{"formula": "Al1 Ga1 O3", "sg": "R3c", "xc": "DFT (PBEsol)", "density [g/cm³]": 5.272, "mean distance to the nearest neighbour [Å]": 1.885, "lattice constant a [Å]": 4.890, "lattice constant c [Å]": 13.20, "shortest distance from Ga to another atom [Å]": 1.916}
{"formula": "Al1 N3 Sc1 Y1", "sg": "Cmmm", "xc": "DFT (PBEsol)", "density [g/cm³]": 4.836, "mean distance to the nearest neighbour [Å]": 2.101, "lattice constant a [Å]": 4.572, "lattice constant b [Å]": 13.34, "lattice constant c [Å]": 4.567, "mean distance from the Al site to its 6 nearest neighbours [Å]": 2.211}
{"formula": "Bi5 Ga1 Se4 Te5", "sg": "P3m1", "xc": "r2SCAN+D3(BJ)", "density [g/cm³]": 7.412, "mean distance to the nearest neighbour [Å]": 2.945, "lattice constant a [Å]": 4.222, "lattice constant c [Å]": 30.02, "mean distance from the Ga site to its 6 nearest neighbours [Å]": 2.844}
{"formula": "AlGaN2", "sg": "P3m1", "xc": "DFT (PBE)", "density [g/cm³]": 4.623, "mean distance to the nearest neighbour [Å]": 1.922, "lattice constant a [Å]": 3.172, "lattice constant c [Å]": 5.143, "mean distance from the Al site to its 4 nearest neighbours [Å]": 1.917}
{"formula": "Cu1 In2 Ni1", "sg": "P2/m", "xc": "DFT (PBEsol)", "density [g/cm³]": 8.426, "mean distance to the nearest neighbour [Å]": 2.601, "lattice constant a [Å]": 5.301, "lattice constant b [Å]": 4.383, "lattice constant c [Å]": 8.956, "β of the conventional cell [°]": 90.91}
{"formula": "C1 Cd2", "sg": "Fm-3m", "xc": "DFT (PBEsol)", "density [g/cm³]": 8.100, "mean distance to the nearest neighbour [Å]": 2.508, "lattice constant a [Å]": 5.791, "mean distance from the Cd site to its 4 nearest neighbours [Å]": 2.508}
{"formula": "B3 In1 N4", "sg": "C2/m", "xc": "r2SCAN+D3(BJ)", "density [g/cm³]": 4.054, "mean distance to the nearest neighbour [Å]": 1.555, "lattice constant a [Å]": 28.77, "lattice constant b [Å]": 2.625, "lattice constant c [Å]": 4.410, "β of the conventional cell [°]": 90.17}
{"formula": "B2 Co1 Nd1", "sg": "Pmn2_1", "xc": "DFT (PBE)", "density [g/cm³]": 7.348, "mean distance to the nearest neighbour [Å]": 2.052, "lattice constant a [Å]": 3.083, "lattice constant b [Å]": 5.331, "lattice constant c [Å]": 6.181, "mean distance from the Nd site to its 7 nearest neighbours [Å]": 2.894}
{"formula": "Ag1 C2 Mg1", "sg": "P-6m2", "case": "at 6 GPa", "xc": "DFT (PBE)", "density [g/cm³]": 4.637, "mean distance to the nearest neighbour [Å]": 1.970, "mean distance from the C site to its 2 nearest neighbours [Å]": 1.313}
{"formula": "As1 Ta1", "sg": "I4_1md", "experiment": "a = 3.435, c = 11.641 Å (body-centered tetragonal)", "xc": "DFT (PBEsol)", "density [g/cm³]": 12.44, "mean distance to the nearest neighbour [Å]": 2.597, "lattice constant a [Å]": 3.433, "lattice constant c [Å]": 11.59, "mean distance from the Ta site to its 6 nearest neighbours [Å]": 2.603}
{"formula": "Bi2 Sn3", "sg": "Pn-3m", "xc": "DFT (PBEsol)", "density [g/cm³]": 6.878, "mean distance to the nearest neighbour [Å]": 3.119, "lattice constant a [Å]": 7.203, "mean distance from the Sn site to its 4 nearest neighbours [Å]": 3.119}
{"formula": "Al6 Co2 Pt1", "sg": "Immm", "xc": "DFT (PBEsol)", "density [g/cm³]": 5.624, "mean distance to the nearest neighbour [Å]": 2.443, "lattice constant a [Å]": 4.031, "lattice constant b [Å]": 5.754, "lattice constant c [Å]": 12.09, "mean distance from the Al site to its first shell of neighbours [Å]": 2.694}
{"formula": "Ge3 Ru6 Si3 Ti1", "sg": "P3m1", "xc": "DFT (PBE)", "density [g/cm³]": 8.159, "mean distance to the nearest neighbour [Å]": 2.475, "lattice constant a [Å]": 5.403, "lattice constant c [Å]": 7.699, "mean distance from the Ru site to its 10 nearest neighbours [Å]": 2.630}
{"formula": "Ge1 Sc2 Se2 Te2", "sg": "I-4m2", "xc": "r2SCAN meta-GGA", "density [g/cm³]": 5.133, "mean distance to the nearest neighbour [Å]": 2.797, "lattice constant a [Å]": 5.672, "lattice constant c [Å]": 11.58, "mean distance from the Sc site to its 6 nearest neighbours [Å]": 2.824}
{"formula": "Hf1 O2", "sg": "P-3m1", "experiment": "Hf1 O2 (tetragonal, P42/nmc): density = 10.1 g/cm³", "xc": "PBE+D3(BJ)", "density [g/cm³]": 8.248, "mean distance to the nearest neighbour [Å]": 2.108, "lattice constant a [Å]": 3.240, "lattice constant c [Å]": 4.663, "mean distance from the O site to its 3 nearest neighbours [Å]": 2.108}
{"formula": "Ga1 Zr1", "sg": "Pnma", "xc": "DFT (PBEsol)", "density [g/cm³]": 7.092, "mean distance to the nearest neighbour [Å]": 2.662, "lattice constant a [Å]": 7.305, "lattice constant b [Å]": 3.792, "lattice constant c [Å]": 5.442, "mean distance from the Ga site to its 9 nearest neighbours [Å]": 2.784}
{"formula": "Ga2 N1 P1", "sg": "P3m1", "xc": "DFT (PBEsol)", "density [g/cm³]": 4.934, "mean distance to the nearest neighbour [Å]": 2.064, "lattice constant a [Å]": 3.503, "lattice constant c [Å]": 5.840, "mean distance from the Ga site to its first shell of neighbours [Å]": 2.059}
{"formula": "Ca2 Cd1 F8 Sn1", "sg": "P4mm", "xc": "PBE+D3(BJ)", "density [g/cm³]": 4.253, "mean distance to the nearest neighbour [Å]": 2.239, "lattice constant a [Å]": 4.344, "lattice constant c [Å]": 9.588, "mean distance from the Cd site to its 5 nearest neighbours [Å]": 2.177}
{"formula": "Al1 Mo2 Nb1", "sg": "Fm-3m", "xc": "DFT (PBE)", "density [g/cm³]": 8.046, "mean distance to the nearest neighbour [Å]": 2.754, "lattice constant a [Å]": 6.361, "mean distance from the Al site to its 8 nearest neighbours [Å]": 2.754}
{"formula": "Li2PbTeO6", "sg": "R3", "xc": "DFT (PBE)", "density [g/cm³]": 6.466, "mean distance to the nearest neighbour [Å]": 1.989, "lattice constant a [Å]": 5.289, "lattice constant c [Å]": 14.14, "mean distance from the Pb site to its 6 nearest neighbours [Å]": 2.219}
{"formula": "ZrSnS4", "sg": "P3m1", "xc": "PBE+D3(BJ)", "density [g/cm³]": 4.186, "mean distance to the nearest neighbour [Å]": 2.568, "lattice constant a [Å]": 3.651, "lattice constant c [Å]": 11.62, "mean distance from the Zr site to its 6 nearest neighbours [Å]": 2.560}
{"formula": "La3 Lu1 O6", "sg": "Pm", "xc": "DFT (PBE)", "density [g/cm³]": 7.129, "mean distance to the nearest neighbour [Å]": 2.294, "lattice constant a [Å]": 6.196, "lattice constant b [Å]": 3.983, "lattice constant c [Å]": 6.505, "β of the conventional cell [°]": 93.83}
{"formula": "ScAl3N4", "sg": "Pm-3m", "case": "+2% uniaxial strain along [110]", "xc": "DFT (PBEsol)", "density [g/cm³]": 4.059, "mean distance to the nearest neighbour [Å]": 2.079, "shortest distance from Al to its first shell of neighbours [Å]": 2.079, "longest distance from Al to its first shell of neighbours [Å]": 2.115, "mean transverse strain [%]": -0.324}
{"formula": "Ba1 Mg1 O1 S1", "sg": "Cmcm", "xc": "r2SCAN meta-GGA", "density [g/cm³]": 4.255, "mean distance to the nearest neighbour [Å]": 2.317, "lattice constant a [Å]": 4.102, "lattice constant b [Å]": 12.95, "lattice constant c [Å]": 6.165, "mean distance from the Mg site to its 2 nearest neighbours [Å]": 1.938}